Simulation summary

Crystal & Space group & Method & Result \\
\hline
Cu$_4$WO$_5$ & P4$_2$nm & r2SCAN & density 6.61 g/cm^3; energy relative to competing phases 43 meV/atom; crystal binding energy relative to isolated atoms 4.97 eV per atom \\
ScPtAl & I4mm & r2SCAN & density 8.56 g/cm^3; energy relative to competing phases 285 meV/atom; crystal binding energy relative to isolated atoms 5.38 eV per atom; N(E$_F$) 0.49 per eV per atom \\